Task: estimate the LAK on r²SCAN geometries result for bulk Ge (Fd-3m) containing Bi_Ge defects at a site fraction of 0.781% (3.4×10²⁰ cm⁻³) (periodic dopants in charge state q = 0, undoped lattice parameters from r2SCAN, w/o SOC, CB edge taken as Ec(L)) (remark: not checked against measurements).
Answer: Bloch spectral weight of the unfolded band at the Fermi level EF 69 %, projection of the band onto Bi atoms at the Fermi surface 6.7 % and band weight on replaced host atom (undoped, at FS) 0.8 %

Q: What does HSE06 on r²SCAN geometries give for gallium-doped 4H-SiC (P6_3mc) containing 1.3×10²¹ cm⁻³ of substitutional Ga_Si (2.78% of that sublattice) (periodically repeated neutral dopants, h site coordinated by 4 C, r2SCAN lattice constants of the pristine host, site symmetry 3m, no SOC) (remark: not checked against measurements; another form is close in energy, and other methods may prefer it)?
A: The Bloch spectral weight of the unfolded band at the Fermi level EF is 68 %, the projection of the band onto Ga atoms at the Fermi surface is 7.3 % and the band weight on replaced host atom (undoped, at FS) is 0.7 %.